KRbSn<sub>2</sub>SO<sub>2</sub> (C2/m) by r2SCAN0 (remark: doubtful: it includes the strain energy of another functional's geometry) -> energy of mixing ΔE<sub>mix</sub> (reference states: KRbSn<sub>2</sub>O<sub>3</sub> and KRbSn<sub>2</sub>S<sub>3</sub>, both in space group R-3m) 19.83 meV atom⁻¹